{"formula": "gray tin (Sn)", "case": "(110) slab, 7.0 Å film, hydrogen-capped", "xc": "DFT-PBE", "CBM depth below vacuum [eV]": 4.01}
{"formula": "PbCa2F6", "sg": "P-3m1", "case": "(10-10) surface, 13.7 Å film", "xc": "PBEsol+D3(BJ)", "remark": "doubtful: it includes the strain energy of another functional's geometry", "surface energy [J/m²]": 0.96}
{"formula": "PdAu", "sg": "P2/m", "case": "(001) slab, 4.6 Å film", "xc": "DFT-PBEsol", "density of states within about 0.2 eV of the Fermi energy [states/eV per atom]": 0.910}
{"formula": "Chevrel-phase Mo₆InSe₈", "case": "boron-for-selenium substitution (3-fold site), 1 in 16", "xc": "DFT-PBEsol", "substitution energy E_sub [eV]": 2.95}
{"formula": "Ga2S2Te", "sg": "I41md", "case": "neutral S vacancy, 40-atom cell, from the pure elements", "xc": "DFT-r2SCAN", "E_f [eV]": 2.61}
{"formula": "Zr₄CrN₅", "sg": "Immm", "xc": "DFT-r2SCAN", "density of states within about 0.4 eV of the Fermi energy [states/eV per atom]": 0.290, "spin polarization P close to the Fermi level [%]": -0.07, "largest on-site spin moment [μB]": 2.555}
{"formula": "KInS₂", "sg": "I4̄2d", "case": "(110) slab, 7.6 Å film", "xc": "DFT-PBEsol", "surface energy [J/m²]": 0.40}
{"formula": "NiAl7", "sg": "P-6m2", "xc": "DFT-PBEsol", "unit cell dimension a [Å]": 2.832, "lattice parameter c [Å]": 17.58, "crystallographic density Dx [g/cm3]": 3.367, "mean NN distance [Å]": 2.686, "smallest interatomic separation [Å]": 2.447}
{"formula": "BiSbSeTe2", "sg": "R3m", "case": "sheet, 2 layers", "xc": "DFT-r2SCAN", "remark": "doubtful", "CBM depth below vacuum [eV]": 4.32}
{"formula": "Sb₂Te₃", "sg": "R3̄m", "case": "neutral antisite antimony on the tellurium sublattice (3-fold site), 35-atom cell, Te-rich", "xc": "SevenNet-0+D3(BJ) (machine-learned potential)", "E_f [eV]": 0.81}
{"formula": "MgCd₂SeTe₂", "sg": "P3m1", "case": "(112̄0) slab, 4.5 Å film", "xc": "PBEsol+D3", "ionization energy [eV]": 5.70}
{"formula": "rock-salt NaBr", "sg": "Fm3̄m", "case": "lead-for-sodium substitution, 1 in 16", "xc": "DFT-r2SCAN", "remark": "doubtful: it includes the strain energy of another functional's geometry", "substitution energy E_sub [eV]": 4.27}
{"formula": "Mn2Al5", "sg": "P4/mbm", "xc": "DFT-PBE", "net magnetic moment μ [Bohr magnetons per atom]": 0.55}
{"formula": "Sr₂GaSbO₆", "sg": "I4/m", "case": "neutral antimony vacancy, 40-atom cell, from the pure elements", "xc": "r²SCAN+rVV10", "E_f [eV]": 13.26}
{"formula": "Zr₂SnSiO₈", "sg": "I4̄m2", "case": "(100) slab, 3.4 Å film", "xc": "HSE06@PBE", "CBM depth below vacuum [eV]": 3.79}
{"formula": "TaW₂ReSe₈", "sg": "Pmm2", "xc": "DFT-PBE", "density of states within about 0.4 eV of the Fermi energy [states/eV per atom]": 0.371, "spin polarization P close to the Fermi level [%]": 3.44, "largest on-site spin moment [μB]": 0.165}